{"compound": "TiNi4Zn2Ge", "space_group": "P4/mmm, #123", "system": "P4/mmm ordering, 100% unlike pairs", "method": "r2SCAN+rVV10", "volume per atom [Å3/atom]": 12}
{"compound": "PbSn4Se5", "space_group": "R-3m, #166", "method": "PET-MAD-S 1.6 (machine-learned potential)", "bulk modulus B0 [GPa]": 49}
{"compound": "MgNb2S4", "space_group": "Imm2", "system": "at 4 GPa", "method": "DFT-r2SCAN", "Debye temperature from elastic wave velocities [K]": 315.5}
{"compound": "MoWIr6Ge8", "space_group": "R3, #146", "system": "at p = 16 GPa", "method": "DFT-r2SCAN", "cell length a [Å]": 6.821, "c-axis lattice parameter [Å]": 16.75, "D_calc [g/cc]": 14.87, "nearest-neighbor distance averaged over all atoms [Å]": 2.469, "minimum first-shell distance around Ir [Å]": 2.467, "longest Ir–neighbour distance in the first coordination sphere [Å]": 2.500}
{"compound": "MoPt2Cd", "space_group": "P4/mmm", "method": "HISS", "electronic density of states near the Fermi level (within about 0.4 eV) [states/eV per atom]": 0.405}
{"compound": "Li2MgSn", "space_group": "F-43m, #216", "method": "RPA@r2SCAN", "remark": "doubtful: it includes the strain energy of another functional's geometry", "formation enthalpy [eV/atom]": -0.4}
{"compound": "KRb3I4", "space_group": "Cmmm, #65", "method": "DFT-PBEsol", "remark": "without LO-TO splitting", "top zone-centre optical mode [1/cm]": 102}
{"compound": "HfGeN2O", "space_group": "Cc, #9", "system": "under biaxial strain of -1.5% in the (001) plane, other dimensions fixed", "method": "TASK", "theoretical band gap [eV]": 5.1}
{"compound": "WPt6Ga", "space_group": "P4/mmm, #123", "method": "PET-OMat-S (machine-learned potential)", "bulk modulus B0 [GPa]": 225}
{"compound": "Y5LiIn4", "space_group": "P4/mmm", "system": "at 4 GPa", "method": "DFT-PBEsol", "volume per atom [Å3/atom]": 24}
{"compound": "Zr5SnN8", "space_group": "F-43m", "method": "GLLB-SC", "electron effective mass [m0]": 0.54}
{"compound": "carbon diselenide", "space_group": "P42/mnm, #136", "system": "at p = 1 GPa", "method": "rVV10", "enthalpy relative to the R-3c phase [meV atom⁻¹]": 19.14}
{"compound": "InGa5P2As4", "space_group": "Pm, #6", "system": "under biaxial strain of +2.4% in the (001) plane, other dimensions fixed", "method": "DFT-r2SCAN", "hole conductivity effective mass (directional harmonic mean) [m0]": 0.120, "total energy per atom referenced to zero strain [meV atom⁻¹]": 14.21, "half-trace of the in-plane stress tensor (compression negative) [GPa]": 3.934}
{"compound": "Cu2GaInO4", "space_group": "P-3m1, #164", "method": "DFT-PBEsol", "remark": "without LO-TO splitting", "top zone-centre optical mode [1/cm]": 724}
{"compound": "PbSnMgTe3", "space_group": "C2/m, #12", "system": "C2 ordering, 57% unlike pairs", "method": "DFT-r2SCAN", "remark": "doubtful: a label or description may not fit the structure that was computed", "median energy of optical transitions [eV]": 2.543, "ΔE vs. Imm2 order [meV atom⁻¹]": -6.199}
{"compound": "orthorhombic silicon diselenide", "system": "-1.5% (001) biaxial strain", "method": "DFT (LDA)", "wavenumber of the lowest-lying optical phonon at the Brillouin zone centre (negative if imaginary) [1/cm]": 55.22}